formula & system & theory & remark & result \\
\hline
adsorbate-free Si0.5Ge0.5(100) with p(2×2) dimer buckling & one impact of a neutral 15 eV Ar atom, normal incidence, impact parameter 0.80 Å to a topmost Ge and 1.81 Å to a second Ge 1.5 Å below the top, T = 0 K & r²SCAN molecular dynamics & not checked against measurements; one trajectory, not a mean & kinetic energy E_k of Ar after scattering from the surface 3.53 eV; reflected Ar energy as a percentage of its incident energy 23.5 %; exit angle of the scattered Ar from the surface normal 30 degrees; deflection angle of the reflected Ar from its incoming direction 150 degrees \\
Br-terminated Si(100)-(2×1) (one Br per dimer atom) & one impact of a neutral 50 eV Ar atom, incident at 30° from the normal, on a line that passes 1.79 Å from Br 2.1 Å above the top and 1.40 Å from Si at the top, slab at 0 K & PBEsol molecular dynamics & not checked against measurements; one trajectory, not a mean & kinetic energy E_k of Ar after scattering from the surface 1.42 eV; reflected Ar energy as a percentage of its incident energy 2.8 % \\